Ce-substituted HfO₂ with the tetragonal P42/nmc structure and an Ce cation fraction of 6.25%, epitaxially strained to the (001) plane of the polar phase at 0% biaxial strain, in its own lowest-energy orientation, single Hf₃₀Ce₂O₆₄ SQS / r²SCAN+rVV10 (remark: this method missed its lab check) / total energy relative to the ferroelectric orthorhombic (Pca2_1) film 71.8 meV per formula unit
monoclinic HfO₂ (P21/c), in-plane lattice fixed to the polar phase's (111) plane at +1% biaxial strain, most stable orientation of this phase / LDA (remark: not checked against measurements) / total energy relative to the ferroelectric orthorhombic (Pca2_1) film 22.6 meV per formula unit
polar Pca2₁ ZrO₂ with cation-site fractions of 6.25% Y and 6.25% Ta, epitaxially strained to the (001) plane of the polar phase at 0% biaxial strain, in its own lowest-energy orientation, single Zr₂₈Y₂Ta₂O₆₄ SQS / HSE06 on r²SCAN+rVV10 geometries (remark: not checked against measurements) / total energy relative to the ferroelectric orthorhombic (Pca2_1) film 0.0 meV per formula unit
Ti-doped antipolar orthorhombic Pbca Hf₀.₅Zr₀.₅O₂ with 6.25% of the cation sites occupied by Ti, epitaxially strained to the (001) plane of the polar phase at -2% biaxial strain, in its own lowest-energy orientation, single Hf₁₅Zr₁₅Ti₂O₆₄ SQS / r2SCAN (remark: not checked against measurements) / total energy relative to the ferroelectric orthorhombic (Pca2_1) film -31.2 meV per formula unit
antipolar orthorhombic (Pbca) Hf0.5Zr0.5O2 with Ce on 6.25% of the cation sites, clamped to the polar phase's (111) plane at -1% biaxial strain, in its own lowest orientation, one quasi-random Hf15Zr15Ce2O64 cell / r²SCAN+rVV10 (remark: not checked against measurements) / total energy relative to the ferroelectric orthorhombic (Pca2_1) film -13.3 meV per formula unit
antipolar Pbca-HfO₂ with 3.12% of the host cations replaced by calcium and 1.56% of the oxygen sites left vacant to compensate, epitaxially strained to the (111) plane of the polar phase at 0% biaxial strain, in its own lowest-energy orientation, single Hf₃₁CaO₆₃ SQS / r2SCAN (remark: not checked against measurements) / total energy relative to the ferroelectric orthorhombic (Pca2_1) film -13.6 meV per formula unit
O-deficient, Y-doped monoclinic Hf₀.₅Zr₀.₅O₂ (P21/c), 6.25% of cation sites holding Y and 1.56% of O sites empty for charge neutrality, epitaxially strained to the (001) plane of the polar phase at -1% biaxial strain, in its own lowest-energy orientation, single Hf₁₅Zr₁₅Y₂O₆₃ SQS / PBEsol (remark: not checked against measurements) / total energy relative to the ferroelectric orthorhombic (Pca2_1) film -32.2 meV per formula unit
Ti-substituted ZrO₂ with the tetragonal P42/nmc structure and an Ti cation fraction of 6.25%, epitaxially strained to the (111) plane of the polar phase at +3% biaxial strain, in its own lowest-energy orientation, single Zr₃₀Ti₂O₆₄ SQS / LDA (remark: the same calculation in r2SCAN+rVV10 missed its lab check; the polar phase is strongly distorted; the tetragonal cell is distorted, and is tetragonal only on average) / total energy relative to the ferroelectric orthorhombic (Pca2_1) film -12.3 meV per formula unit
antipolar Pbca-ZrO₂ with 3.12% of the host cations replaced by strontium and 1.56% of the oxygen sites left vacant to compensate, epitaxially strained to the (111) plane of the polar phase at +3% biaxial strain, in its own lowest-energy orientation, single Zr₃₁SrO₆₃ SQS / HSE06 on r²SCAN+rVV10 geometries (remark: not checked against measurements) / total energy relative to the ferroelectric orthorhombic (Pca2_1) film 10.1 meV per formula unit
Hf₀.₅Zr₀.₅O₂ (T phase, P42/nmc symmetry), epitaxially strained to the (001) plane of the polar phase at -3% biaxial strain, in its own lowest-energy orientation, single Hf₁₆Zr₁₆O₆₄ SQS / r2SCAN (remark: the same calculation in r2SCAN+rVV10 missed its lab check) / total energy relative to the ferroelectric orthorhombic (Pca2_1) film 20.0 meV per formula unit
tetragonal (P42/nmc) ZrO2 with Ce on 6.25% of the cation sites, clamped to the polar phase's (001) plane at -1% biaxial strain, in its own lowest orientation, one quasi-random Zr30Ce2O64 cell / PBEsol (remark: the same calculation in r2SCAN+rVV10 missed its lab check) / total energy relative to the ferroelectric orthorhombic (Pca2_1) film 12.4 meV per formula unit
antipolar Pbca-Hf₀.₅Zr₀.₅O₂ with 3.12% of the host cations replaced by magnesium and 1.56% of the oxygen sites left vacant to compensate, epitaxially strained to the (111) plane of the polar phase at +2% biaxial strain, in its own lowest-energy orientation, single Zr₁₆Hf₁₅MgO₆₃ SQS / PBEsol (remark: not checked against measurements) / total energy relative to the ferroelectric orthorhombic (Pca2_1) film -0.1 meV per formula unit
antipolar orthorhombic (Pbca) ZrO2 with Sc on 6.25% of the cation sites and compensating vacancies on 1.56% of the O sites, clamped to the polar phase's (111) plane at 0% biaxial strain, in its own lowest orientation, one quasi-random Zr30Sc2O63 cell / HSE06 on r²SCAN+rVV10 geometries (remark: not checked against measurements) / total energy relative to the ferroelectric orthorhombic (Pca2_1) film -4.0 meV per formula unit
O-deficient, Sc-doped monoclinic Hf₀.₅Zr₀.₅O₂ (P21/c), 6.25% of cation sites holding Sc and 1.56% of O sites empty for charge neutrality, epitaxially strained to the (111) plane of the polar phase at -2% biaxial strain, in its own lowest-energy orientation, single Hf₁₅Zr₁₅Sc₂O₆₃ SQS / PBEsol (remark: not checked against measurements; the monoclinic phase is strongly distorted) / total energy relative to the ferroelectric orthorhombic (Pca2_1) film -1.6 meV per formula unit
ZrO₂:Ba (Pca2₁, 3.12% cation-site substitution, 1.56% of O sites vacant for charge balance), epitaxially strained to the (111) plane of the polar phase at -3% biaxial strain, in its own lowest-energy orientation, single Zr₃₁BaO₆₃ SQS / PBEsol (remark: not checked against measurements) / total energy relative to the ferroelectric orthorhombic (Pca2_1) film 0.0 meV per formula unit
O-deficient, Y-doped monoclinic ZrO₂ (P21/c), 6.25% of cation sites holding Y and 1.56% of O sites empty for charge neutrality, epitaxially strained to the (001) plane of the polar phase at +2% biaxial strain, in its own lowest-energy orientation, single Zr₃₀Y₂O₆₃ SQS / r²SCAN+rVV10 (remark: not checked against measurements) / total energy relative to the ferroelectric orthorhombic (Pca2_1) film -56.8 meV per formula unit